First-principles data

Calculations on K2FeRuS6 in R3m with PET-OMat-S (machine-learned potential) yield a speed of sound (shear waves, polycrystal) of 1.868 km/s and a Debye temperature from elastic wave velocities of 217.9 K.
With SevenNet-l3i5 (machine-learned potential), we obtain for triclinic Ir$_{6}$Pt$_{4}$NiPd intermetallic in P$\bar{1}$ a speed of sound (shear waves, polycrystal) of 2.103 km/s and a Debye temperature from elastic wave velocities of 287.8 K.
With MACE-MPA-0 (machine-learned potential), we obtain for TaIr2RuSi2 in I4mm a speed of sound (shear waves, polycrystal) of 2.715 km/s and a Debye temperature from elastic wave velocities of 377.6 K.
Calculations on monoclinic copper scandium indium oxide Cu$_{3}$ScIn$_{2}$O$_{6}$ in C2/m with MACE-MPA-0 (machine-learned potential) yield a speed of sound (shear waves, polycrystal) of 2.467 km/s and a Debye temperature from elastic wave velocities of 343.4 K.
Calculations on orthorhombic Sc$_{2}$CoRh$_{3}$Sn$_{2}$ intermetallic in Fmmm with r2SCAN meta-GGA yield a speed of sound (shear waves, polycrystal) of 2.640 km/s and a Debye temperature from elastic wave velocities of 349.0 K.
With r2SCAN meta-GGA, we obtain for tetragonal Ir$_{4}$CoAl$_{5}$ intermetallic in P4/mmm a speed of sound (shear waves, polycrystal) of 3.297 km/s and a Debye temperature from elastic wave velocities of 463.8 K.
With PET-OMat-S (machine-learned potential), we obtain for orthorhombic Nb$_{5}$CrRuPd intermetallic in Pmm2 a speed of sound (shear waves, polycrystal) of 3.075 km/s and a Debye temperature from elastic wave velocities of 401.1 K.
Calculations on MgLi2SiSeS3 in Cm with DFT (PBEsol) yield a speed of sound (shear waves, polycrystal) of 2.675 km/s and a Debye temperature from elastic wave velocities of 326.1 K.
Calculations on PtSiS in Pca21 with DFT (PBEsol) yield a speed of sound (shear waves, polycrystal) of 3.177 km/s and a Debye temperature from elastic wave velocities of 417.9 K.
Calculations on monoclinic Mo$_{3}$HfS$_{4}$Te$_{2}$Se$_{2}$ in Cm with PET-MAD-S 1.6 (machine-learned potential) yield a speed of sound (shear waves, polycrystal) of 1.778 km/s and a Debye temperature from elastic wave velocities of 211.6 K.
With DFT (PBEsol), we obtain for rhombohedral AgK$_{2}$Fr$_{3}$SbP in R3m a speed of sound (shear waves, polycrystal) of 1.191 km/s and a Debye temperature from elastic wave velocities of 117.7 K.
Calculations on orthorhombic Fe$_{3}$Ir$_{3}$Co$_{8}$ intermetallic in Cmmm with SevenNet-0 (machine-learned potential) yield a speed of sound (shear waves, polycrystal) of 1.891 km/s and a Debye temperature from elastic wave velocities of 282.1 K.